| Compound | Space group | Case | Method | Computed smallest direct gap [eV] |
|---|---|---|---|---|
| Ga6P4SbAs | Pm | -2.4% biaxial strain in the (001) plane | GLLB-SC | 0.809 |